Computed values

vdW-DF-cx gives ZnCaPN in #129 (with the lattice vectors of CaNiPN) a density of states within about 0.2 eV of the Fermi level of 0.177 states/eV per atom.